Calculated properties

With PBEsol ΔSCF on HSE06 geometries, we obtain for an O atom (bonded to 2 Si at 1.65 to 1.66 Å with an angle of 148°; 0.2 Å into the Si from the interface) in a stack of Al2O3/Si(001) (remark: atoms' shifts narrowly missed their lab check; one small model of the interface; includes this model's interface dipole) an oxygen 1s binding energy minus its average over the interior of the amorphous Al2O3 layer of -0.31 eV, an O 1s XPS shift (initial-state part, referenced to the average peak position inside the amorphous Al2O3 film) of 0.54 eV and a final-state contribution to the O 1s core-level shift relative to the mean line inside the amorphous Al2O3 of -0.85 eV.